Computed values

formula, space group, system, method, remark, workfunction [eV], experimental value
face-centered cubic Au(0 0 1), -, 8.2 Å thick film, PBE, -, 5.15, "work function 5.47 eV (fcc, single crystal, (001) face)"
TiMo2(0 1 0), "Fmmm, No. 69", 9.1 Å thick film, r2SCAN, -, 4.58, -
Cr, -, "(001)-cut slab, approximately 10 Å thick, with Mn on the outermost Cr sites", PBEsol, doubtful, 3.95, -
TiSnS2Se2, "P2/m, No. 10", "2D form, 2-layer", PBE+D3(BJ), -, 5.89, -
ordered PtGe0.5Si0.5(0 1 0), "Pmc21, No. 26", 6.0 Å thick film, PBE, -, 4.66, -
HfZrN(0 1 0), "Cmmm, No. 65", 7.7 Å thick film, PBE, -, 3.31, -
η2-AlCu(1 0 0), -, 15.9 Å thick film, PBEsol, -, 4.08, -
CaAg(0 1 0), "Cmcm, No. 63", 22.8 Å thick film, LDA, -, 1.91, -
Fe4Ni(0 0 1), "I4/mmm, No. 139", 14.2 Å thick film, revPBE, -, 3.22, -
TaNb2Ru9(0001), "P-3m1, No. 164", 20.0 Å thick film, PBEsol, -, 4.79, -
ilmenite CoTiO3(0001), -, 18.4 Å thick film, PBEsol, -, 4.76, -
Ga5P2As2Sb(1 0 0), "I-4m2, No. 119", 6.0 Å thick film, PBEsol, -, 4.72, -